crystal	case	method	remark	result
TiF adsorbed on Al-terminated Al3Ti(110) precovered with 10.7 C per nm²	1.4 nm² cell	r2SCAN+rVV10//rev-vdW-DF2	the same calculation in rev-vdW-DF2 missed its lab check on clean surfaces; the surface itself rearranges; the layer has a lower arrangement that the search missed; may include a further rebuilding of the surface	formation energy with Ti(s), HF(g) and H₂(g) as reference states -4.13 eV
adsorbed CH₂OH on Ru(0001) with preadsorbed PF₃ at 2.9 per nm²	1.02 nm² cell	optB88-vdW//rev-vdW-DF2	the same calculation in rev-vdW-DF2 missed its lab check on clean surfaces	E_f [CH₄(g)/H₂O(g)/H₂(g) reference] 0.72 eV; change in E_ads with respect to the pristine surface (positive = less strongly bound) -0.11 eV
an O vacancy near the interface of HfO2 on In-terminated InP(001)	2.1 Å into the amorphous HfO2 from interface 1, the upper cation-terminated (001) face of InP against HfO2, at a site bonded to 3 Hf, Fermi level at the VBM of InP, against O2 molecules	HSE06	one site in one model; includes a wider rearrangement of the stack; not converged with the cell's size; a lower structure may be missing; not checked against measurements	E^f (q = +2) -0.88 eV
Ga-site vacancy close to the SiO₂/GaN(1-100) interface	0.6 Å into the GaN from interface 2, at a site bonded to 3 N + 1 O, Fermi level at the VBM of GaN, against α-Ga	r2SCAN	one site in one model; includes a wider rearrangement of the stack; not converged with the cell's size; not checked against measurements	E^f (q = +3) 3.24 eV; E^f (q = 0) 5.62 eV; E^f (q = -1) 8.37 eV
TaF adsorbed on Si-terminated TaSi2(10-12) precovered with 15.7 Si per nm²	1.53 nm² cell	rev-vdW-DF2	this method missed its lab check on clean surfaces; the layer has a lower arrangement that the search missed; the layer is metastable	formation energy with Ta(s), HF(g) and H₂(g) as reference states -2.17 eV
CCCHCHCO adsorbed on Ir(100)	-	RPBE//rev-vdW-DF2	the same calculation in rev-vdW-DF2 missed its lab check	E_f [CH₄(g)/H₂O(g)/H₂(g) reference] 6.84 eV
RhCl on Al/Rh-terminated RhAl(110) in the presence of preadsorbed iodine (4.9 × 10¹⁴ atoms/cm²)	1.01 nm² cell	r2SCAN+rVV10//rev-vdW-DF2	the same calculation in rev-vdW-DF2 missed its lab check on clean surfaces	formation energy with Rh(s), HCl(g) and H₂(g) as reference states -0.52 eV; change in E_ads with respect to the pristine surface (positive = less strongly bound) -0.27 eV
near-interface Si vacancy in Si₃N₄/Si(001)	2.5 Å into the Si from interface 1, at a site bonded to 4 Si, Fermi level at the VBM of Si, against Si	r2SCAN	one site in one model; includes a wider rearrangement of the stack; its rebonding leaves an atom further out short of a bond; not converged with the cell's size; not checked against measurements	E^f (q = 0) 3.01 eV; E^f (q = -2) 4.14 eV
interstitial O near the interface of HfO2/SiO2 on Si(001)	0.8 Å into the Si from interface 1, the upper (001) face of Si against SiO2, bonded to 2 Si at charge 0, bonded to 2 Si at charge -2, Fermi level at the VBM of Si, against O2 molecules	r2SCAN	one site in one model; the defect moves or rebonds away from this site; not converged with the cell's size; not checked against measurements	E^f (q = 0) -3.94 eV
HCOO on Rh(111) with 1.3 hfac nm⁻² preadsorbed	1.57 nm² cell, hfac: hexafluoroacetylacetonate	rev-vdW-DF2	this method missed its lab check on clean surfaces	E_f [H₂O(g)/CH₄(g)/H₂(g) reference] 1.01 eV
cyclo[CCCH₂CHCHCHCHCH₂] adsorbate on the Al/Cu-terminated (101) surface of the θ phase of CuAl₂	-	rev-vdW-DF2	this method missed its lab check	formation energy w.r.t. CH₄(g) + H₂(g) 9.20 eV
Ir(CH₂CHCH) adsorbed on Si-terminated IrSi(011) (axes b < a < c) precovered with 15.3 Si per nm²	1.57 nm² cell	RPBE//rev-vdW-DF2	the same calculation in rev-vdW-DF2 missed its lab check on clean surfaces; the surface itself rearranges; the layer is metastable	formation energy with Ir(s), CH₄(g) and H₂(g) as reference states 2.31 eV